Calculated properties

| Formula | System | Method | Remark | Result |
|---|---|---|---|---|
| an isolated pair of neutral Mg and Br atoms | lowest electronic state found, classical scattering by the repulsive part of the potential, by centre-of-mass energy | scalar-relativistic MP2 | not checked against measurements; the basis may hold a barely bound electron too tightly | σ$_{MT}$(E = 300 eV) 1.87 Å²; σ$_{MT}$(E = 1000 eV) 0.932 Å²; σ$_{MT}$(E = 3000 eV) 0.423 Å² |
| isolated neutral N–Xe diatomic system | classical trajectories on the repulsive branch of the lowest potential curve found, at the stated c.m. energy | scalar-relativistic CCSD(T) | not checked against measurements | σ$_{MT}$(E = 100 eV) 3.21 Å²; σ$_{MT}$(E = 300 eV) 1.85 Å²; σ$_{MT}$(E = 1000 eV) 0.876 Å²; σ$_{MT}$(E = 3000 eV) 0.389 Å² |
| isolated neutral Ba–Pb diatomic system | classical trajectories on the repulsive branch of the lowest potential curve found, at the stated c.m. energy | scalar-relativistic r2SCAN | not checked against measurements | σ$_{MT}$(E = 100 eV) 6.51 Å²; σ$_{MT}$(E = 300 eV) 4.14 Å²; σ$_{MT}$(E = 1000 eV) 2.39 Å²; σ$_{MT}$(E = 3000 eV) 1.33 Å² |
| isolated neutral O–Te diatomic system | classical trajectories on the repulsive branch of the lowest potential curve found, at the stated c.m. energy | scalar-relativistic ωB97M-V | not checked against measurements | σ$_{MT}$(E = 100 eV) 3.15 Å²; σ$_{MT}$(E = 300 eV) 1.88 Å²; σ$_{MT}$(E = 1000 eV) 0.913 Å²; σ$_{MT}$(E = 3000 eV) 0.416 Å² |
| isolated neutral Te–Bi diatomic system | classical trajectories on the repulsive branch of the lowest potential curve found, at the stated c.m. energy | scalar-relativistic LDA | not checked against measurements | σ$_{MT}$(E = 100 eV) 6.16 Å²; σ$_{MT}$(E = 300 eV) 4.05 Å²; σ$_{MT}$(E = 1000 eV) 2.36 Å²; σ$_{MT}$(E = 3000 eV) 1.31 Å² |
| isolated neutral Sc–Cu diatomic system | classical trajectories on the repulsive branch of the lowest potential curve found, at the stated c.m. energy | scalar-relativistic CCSD(T) | not checked against measurements; less sure, as one determinant describes the pair poorly | σ$_{MT}$(E = 100 eV) 3.20 Å²; σ$_{MT}$(E = 300 eV) 1.91 Å²; σ$_{MT}$(E = 1000 eV) 1.02 Å²; σ$_{MT}$(E = 3000 eV) 0.520 Å² |
| an isolated pair of neutral P and Cu atoms | lowest electronic state found, classical scattering by the repulsive part of the potential, by centre-of-mass energy | scalar-relativistic LDA | not checked against measurements | σ$_{MT}$(E = 100 eV) 2.86 Å²; σ$_{MT}$(E = 300 eV) 1.75 Å²; σ$_{MT}$(E = 1000 eV) 0.906 Å²; σ$_{MT}$(E = 3000 eV) 0.424 Å² |
| an isolated pair of neutral N and Y atoms | lowest electronic state found, classical scattering by the repulsive part of the potential, by centre-of-mass energy | scalar-relativistic LDA | not checked against measurements | σ$_{MT}$(E = 100 eV) 2.50 Å²; σ$_{MT}$(E = 300 eV) 1.52 Å²; σ$_{MT}$(E = 1000 eV) 0.720 Å²; σ$_{MT}$(E = 3000 eV) 0.317 Å² |
| an isolated pair of neutral Ni and Tc atoms | lowest electronic state found, classical scattering by the repulsive part of the potential, by centre-of-mass energy | scalar-relativistic PBE0 | not checked against measurements | σ$_{MT}$(E = 100 eV) 3.71 Å²; σ$_{MT}$(E = 300 eV) 2.39 Å²; σ$_{MT}$(E = 1000 eV) 1.37 Å²; σ$_{MT}$(E = 3000 eV) 0.744 Å² |
| isolated neutral B–Nb diatomic system | classical trajectories on the repulsive branch of the lowest potential curve found, at the stated c.m. energy | scalar-relativistic CCSD(T) | not checked against measurements | σ$_{MT}$(E = 100 eV) 2.36 Å²; σ$_{MT}$(E = 300 eV) 1.34 Å²; σ$_{MT}$(E = 1000 eV) 0.605 Å²; σ$_{MT}$(E = 3000 eV) 0.256 Å² |
| isolated neutral Mn–Y diatomic system | classical trajectories on the repulsive branch of the lowest potential curve found, at the stated c.m. energy | scalar-relativistic PBE0 | not checked against measurements | σ$_{MT}$(E = 100 eV) 3.63 Å²; σ$_{MT}$(E = 300 eV) 2.35 Å²; σ$_{MT}$(E = 1000 eV) 1.33 Å²; σ$_{MT}$(E = 3000 eV) 0.675 Å² |
| isolated neutral Cr–Kr diatomic system | classical trajectories on the repulsive branch of the lowest potential curve found, at the stated c.m. energy | scalar-relativistic PBE0 | not checked against measurements | σ$_{MT}$(E = 100 eV) 4.05 Å²; σ$_{MT}$(E = 300 eV) 2.45 Å²; σ$_{MT}$(E = 1000 eV) 1.27 Å²; σ$_{MT}$(E = 3000 eV) 0.626 Å² |